- reaction SnCl2(NH2)(g) + e⁻ → SnCl2(g) + NH2⁺(g) + 2e⁻: ωB97M-V//ωB97X-D3(BJ) (remark: not checked against measurements) thermochemical threshold energy at 0 K 12.37 eV
- dissociative (e,2e) reaction of gas-phase RhF6 leading to neutral RhF5 and the F⁺ ion: B2GP-PLYP-D3(BJ)//ωB97X-D3(BJ) (remark: not checked against measurements) thermochemical threshold energy at 0 K 19.54 eV
- gas-phase dissociative ionization e⁻ + YH(vinyl)2 → YH(vinyl)⁺ + C2H3 + 2 e⁻: B2GP-PLYP-D3(BJ)//ωB97X-D3(BJ) (remark: not checked against measurements) thermochemical threshold energy at 0 K 9.26 eV
- the gas-phase dissociative ionization e⁻ + RhCl2(NH2) → RhCl(NH2) + Cl⁺ + 2 e⁻: r2SCAN-D4//ωB97X-D3(BJ) (remark: not checked against measurements; a ground state's spin is unsure) thermochemical threshold energy at 0 K 16.22 eV
- gas-phase dissociative electron attachment e⁻ + EtCOOH → CH3CH2CO + OH⁻, parent molecule: propionic acid: CCSD(T)//ωB97X-D3(BJ) (remark: not checked against measurements) thermochemical threshold energy at 0 K 2.85 eV
- dissociative attachment process e + SnH2(NH2) → H + SnH(NH2)⁻ in the gas phase: PBE0-D3(BJ)//ωB97X-D3(BJ) (remark: not checked against measurements) thermochemical threshold energy at 0 K 0.93 eV
- dissociation of an isolated ZrHF2 molecule into ZrHF and F⁻ upon capture of a free electron: CCSD(T)//ωB97X-D3(BJ) (remark: not checked against measurements) thermochemical threshold energy at 0 K 3.67 eV
- gas-phase ion-pair process e⁻ + BF(OH) → BF⁺ + OH⁻ + e⁻: PBE0-D3(BJ)//ωB97X-D3(BJ) (remark: not checked against measurements) thermochemical threshold energy at 0 K 13.51 eV
- dissociative (e,2e) reaction of gas-phase BClBr leading to neutral BBr and the Cl⁺ ion: CCSD(T)//ωB97X-D3(BJ) (remark: not checked against measurements) thermochemical threshold energy at 0 K 16.30 eV
- dissociative attachment process e + OsBr4 → Br + OsBr3⁻ in the gas phase: B2GP-PLYP-D3(BJ)//ωB97X-D3(BJ) (remark: not checked against measurements; a ground state's spin is unsure) thermochemical threshold energy at 0 K -0.16 eV
- the gas-phase dissociative ionization e⁻ + GaMeEt → GaEt + CH3⁺ + 2 e⁻: B2GP-PLYP-D3(BJ)//ωB97X-D3(BJ) (remark: not checked against measurements) thermochemical threshold energy at 0 K 11.21 eV
- gas-phase ion-pair formation e⁻ + Ru(MeCp)(NH2) → Ru(MeCp)⁺ + NH2⁻ + e⁻: ωB97M-V//ωB97X-D3(BJ) (remark: not checked against measurements) thermochemical threshold energy at 0 K 8.83 eV